First-principles data

We ran LDA on In3AuPd5 [P63/mcm] and found that its density is 12.28 g cm⁻³, its decomposition energy (negative if stable) is 37 meV atom⁻¹ and its DOS at EF is 0.34 per eV per atom.
We ran vdW-DF3-opt2 on AuS2Br [C2221] and found that its magnetization M is 0.00 μB per atom.